compound  symmetry  case  experimental value  method  calculated bandgap [eV]
Li2ScO6Cl  R-3  -  -  GW (G0W0@HSE06)  4.81
Pd3PtIn4  Pm  -  -  PBEsol  0.00
TiRuAl2  F-43m  -  -  HSE06  0.86
LaYCu2O4  P-3m1  -  -  TM  2.54
B2 CoAl  Pm-3m  +1.5% shear strain between [001] and [110]  unstrained CoAl (Pm-3m): band gap 0 eV (metallic, no gap)  HSEsol  0.00
TiNbNi2Zn2  P-3m1  under 20 GPa  -  rVV10  0.00
Mg2BrI3  Pm  -3% [010] uniaxial strain  -  HSE06+D3  4.37
2H-NbSe2  -  -  band gap 0 eV (2H, a metal, no gap)  HSE06+D3(BJ)  0.00